First-principles data

[r2SCAN meta-GGA] intermetallic TiW2Mn, slab cut parallel to the (110) plane, ~9 Å thick, outermost Ti replaced by Hf: near-Fermi-level density of states (DOS, window half-width ≈ 0.2 eV) = 0.772 states/eV per atom, spin polarization near the Fermi level = -14.11 %, maximum atom-resolved spin moment = 2.825 μ_B